Q: What does PBE0-D3(BJ)//ωB97X-D3(BJ) give for the gas-phase abstraction Zn(CH3)2 + O → Zn(CH2)(CH3) + OH?
A: The ΔH$_{rxn}$ at 298 K is -15.1 kJ mol⁻¹.

Q: What does ωB97M-V//ωB97X-D3(BJ) give for the gas-phase abstraction SiCl(CH3)3 + Br → SiCl(CH2)(CH3)2 + HBr?
A: The ΔH$_{rxn}$ at 298 K is 68.1 kJ mol⁻¹, the Gibbs free energy change for the reaction at 100 °C and 1 bar is 52.8 kJ mol⁻¹, the Gibbs free energy change for the reaction at 200 °C and 1 bar is 48.6 kJ mol⁻¹, the Gibbs free energy change for the reaction at 300 °C and 1 bar is 44.4 kJ mol⁻¹ and the Gibbs free energy change for the reaction at 400 °C and 1 bar is 40.2 kJ mol⁻¹.

Task: estimate the ωB97M-V//ωB97X-D3(BJ) result for the gas-phase ligand exchange via proton transfer RhCl(PF3)2 + (CH3)2NNH2 → Rh(CH3N(CH3)NH)(PF3)2 + HCl (remark: this method missed its lab check on transition metals' reaction enthalpies).
Answer: ΔH$_{rxn}$ at 298 K -14.9 kJ mol⁻¹, Gibbs free energy change for the reaction at 100 °C and 1 bar 0.4 kJ mol⁻¹, Gibbs free energy change for the reaction at 200 °C and 1 bar 4.7 kJ mol⁻¹, Gibbs free energy change for the reaction at 300 °C and 1 bar 8.9 kJ mol⁻¹ and Gibbs free energy change for the reaction at 400 °C and 1 bar 13.0 kJ mol⁻¹

Q: What does CCSD(T)//ωB97X-D3(BJ) give for the gas-phase protolysis GaHF2 + H2 → GaH2F + HF?
A: The ΔH$_{rxn}$ at 298 K is 76.4 kJ mol⁻¹.

Task: estimate the CCSD(T)//ωB97X-D3(BJ) result for the gas-phase ligand exchange MoO2I2 + Al(C2H5)3 → MoO2(C2H5)I + Al(C2H5)2I (remark: not checked against measurements).
Answer: ΔH$_{rxn}$ at 298 K -48.9 kJ mol⁻¹

Task: estimate the ωB97M-V//ωB97X-D3(BJ) result for the gas-phase reaction MoO2Br2 + Si(OOH)(OSiH3)3 → MoO(OOSi(OSiH3)3)(OH)Br2 (second reactant: a molecular model of a hydroperoxide; surface modeled: silica) (remark: not checked against measurements; the new group bends back onto the metal, which a surface may not allow).
Answer: ΔH$_{rxn}$ at 298 K -26.6 kJ mol⁻¹

Task: estimate the ωB97M-V//ωB97X-D3(BJ) result for vapor-phase HBr addition to MoO$_{2}$Cl$_{2}$ producing MoO(OH)BrCl$_{2}$ (remark: not checked against measurements).
Answer: ΔH$_{rxn}$ at 298 K 6.3 kJ mol⁻¹, Gibbs free energy change for the reaction at 100 °C and 1 bar 56.4 kJ mol⁻¹, Gibbs free energy change for the reaction at 200 °C and 1 bar 70.1 kJ mol⁻¹, Gibbs free energy change for the reaction at 300 °C and 1 bar 83.7 kJ mol⁻¹ and Gibbs free energy change for the reaction at 400 °C and 1 bar 97.2 kJ mol⁻¹

Q: What does ωB97M-V//ωB97X-D3(BJ) give for the protonolysis reaction SiH$_{2}$ClOCH$_{3}$(g) + CH$_{3}$OH(g) → SiH$_{2}$(OCH$_{3}$)$_{2}$(g) + HCl(g)?
A: The ΔH$_{rxn}$ at 298 K is -8.8 kJ mol⁻¹, the Gibbs free energy change for the reaction at 100 °C and 1 bar is 0.5 kJ mol⁻¹, the Gibbs free energy change for the reaction at 200 °C and 1 bar is 3.4 kJ mol⁻¹, the Gibbs free energy change for the reaction at 300 °C and 1 bar is 6.3 kJ mol⁻¹ and the Gibbs free energy change for the reaction at 400 °C and 1 bar is 9.3 kJ mol⁻¹.

Task: estimate the PW6B95-D3(BJ)//ωB97X-D3(BJ) (ωB97X-V for some structures) result for the gas-phase oxidative addition Ru(PhEt) + CH4 → RuH(PhEt)(CH3) (PhEt: ethylbenzene) (remark: the same calculation in ωB97M-V missed its lab check on transition metals' reaction enthalpies).
Answer: ΔH$_{rxn}$ at 298 K -71.3 kJ mol⁻¹